Simulation summary

Calculations on an O atom (bonded to 3 In at 2.02 to 2.22 Å) in glassy In$_{2}$O$_{3}$ (defect-free, quenched sample 1) with r2SCAN (remark: such values missed their lab check; a learned potential made the glass; the sign means little, as η is near 1) yield an oxygen-17 quadrupolar coupling C_Q of -4.67 MHz and an electric-field-gradient (EFG) asymmetry η of 0.94.
With rev-vdW-DF2, we obtain for the reaction Ti(N(CH3)2)3(Cp)* → Ti(N(CH3)2)2(Cp)* + N(CH3)2* on N/Ti-terminated TiN(100) (remark: this method missed its lab check) an energy barrier for the surface reaction from the adsorbed initial state of 1.01 eV and a TS energy vs. gas-phase reactant of 0.13 eV.
With binary-encounter-Bethe (BEB) theory on Hartree-Fock orbitals with an ωB97M-V threshold, we obtain for gaseous TaCl4(dmp) (name: tetrachloro(3-dimethylaminopropyl)tantalum) (remark: not checked against measurements; Hartree-Fock's electronic state may differ from DFT's) a Maxwellian EII rate coefficient at kT_e = 2 eV of 4.7e-16 m³/s, a Maxwellian EII rate coefficient at kT_e = 3 eV of 4.6e-15 m³/s, a Maxwellian EII rate coefficient at kT_e = 5 eV of 3.4e-14 m³/s and a Maxwellian EII rate coefficient at kT_e = 10 eV of 2e-13 m³/s.
Calculations on $\mathrm{La_{Zr}}$ in ordered Hf$_{0.5}$Zr$_{0.5}$O$_{2}$ [Pc, No. 7] (polar orthorhombic phase, Hf and Zr in alternate (001) planes, charge 0, spin 1/2, about C1 symmetry, nucleus: O with 1 Hf at 2.08 Å, 1 O at 2.08 Å, 1 Zr at 2.12 Å and 1 La at 2.32 Å, with the most spin) with r²SCAN on HSE06 geometries (remark: a lower, rearranged state exists; in a test radical the isotropic part was over 25% off the all-electron value) yield an isotropic part of the ¹⁷O hyperfine tensor of -82.7 MHz and an A$_{dip}$(¹⁷O) (A∥ = A$_{iso}$ + 2A_dip) of -81.5 MHz.